Simulation summary

Task: estimate the DFT-r2SCAN result for the Ca-vacancy pair ($\mathrm{Ca_{Ga}}$–$\mathrm{V_{N}}$) in hexagonal GaN (charge 0, atom: Ca with 3 N at 2.22 to 2.25 Å, part of the defect) (remark: the vacancy's electrons may be shared out unevenly).
Answer: ground-state q$_{Bader}$(Ca) 1.41 e